{"formula": "amorphous HfO2 surface with an OH density of 6.7 nm⁻²", "case": "reaction C3H3N2* + H* → imidazole at a full inhibitor layer of imidazole (bound by imidazole + OH* → C3H3N2* + H2O; 3.3 per nm²), 1.19 nm² cell", "xc": "transition-state theory on optB88-vdW//r²SCAN+rVV10", "remark": "r2SCAN+rVV10 missed its lab check on layers' densities and losses; one patch of a glass that a learned potential made", "log10(k_f/s⁻¹) at 250 °C": 12.3}